{"formula": "B1 SrO", "xc": "B3PW91", "calculated electronic band gap [eV]": 5.1, "measured": "band gap = 5.7 eV"}
{"formula": "Fe3Co3Ni2", "sg": "Immm", "xc": "AM05", "calculated electronic band gap [eV]": 0.0}
{"formula": "ZrS2O8", "sg": "C2/m", "xc": "HSE06", "calculated electronic band gap [eV]": 5.2}
{"formula": "CS14", "sg": "R-3m", "xc": "RS-DDH", "calculated electronic band gap [eV]": 4.5}